First-principles data

Task: estimate the hybrid DFT (HSE06) result for the point defect Se_Si in zinc-blende Si0.5Ge0.5 (an ordered alloy, charge +1, spin 1/2, about Td symmetry, nucleus: Ge with 4 Si at 2.40 Å, 3.93 Å from the atom with the most spin, mean of 12 alike) (remark: the isotropic part lacks core polarization).
Answer: ⁷³Ge A-tensor principal component with the smallest absolute value -1.93 MHz, germanium-73 hyperfine tensor eigenvalue with the middle absolute value -2.00 MHz and largest-magnitude principal value of the ⁷³Ge hyperfine tensor -2.30 MHz

Task: estimate the hybrid DFT (HSE06) result for the point defect Y_Ge in α-quartz germanium(IV) oxide in P3_121 (charge 0, spin 1/2, about C1 symmetry, nucleus: Ge with 4 O at 1.74 Å, 3.69 Å from the atom with the most spin) (remark: a lower, rearranged state exists; the isotropic part lacks core polarization).
Answer: ⁷³Ge A-tensor principal component with the smallest absolute value 0.50 MHz, germanium-73 hyperfine tensor eigenvalue with the middle absolute value 0.64 MHz and largest-magnitude principal value of the ⁷³Ge hyperfine tensor 0.67 MHz

Task: estimate the hybrid DFT (HSE06) result for the Ge_Al–Ge_Al pair in wurtzite aluminium nitride in P6_3mc (charge -1, spin 1/2, about Cs symmetry, nucleus: Ge with 4 N at 1.88 to 2.01 Å, part of the defect and with the most spin) (remark: this charge is never the stable one; the isotropic part lacks core polarization).
Answer: ⁷³Ge A-tensor principal component with the smallest absolute value -606 MHz, germanium-73 hyperfine tensor eigenvalue with the middle absolute value -606 MHz and largest-magnitude principal value of the ⁷³Ge hyperfine tensor -633 MHz

Task: estimate the hybrid DFT (HSE06) result for Co on Ge's site in diamond-cubic Ge in Fd-3m (at the measured lattice, charge 0, spin 1/2, about C3v symmetry, nucleus: Ge with 4 Ge at 2.44 to 2.45 Å, 4.01 Å from the atom with the most spin, mean of 3 alike) (remark: may be spin-contaminated; the isotropic part lacks core polarization).
Answer: ⁷³Ge A-tensor principal component with the smallest absolute value -13.1 MHz, germanium-73 hyperfine tensor eigenvalue with the middle absolute value -14.2 MHz and largest-magnitude principal value of the ⁷³Ge hyperfine tensor -16.5 MHz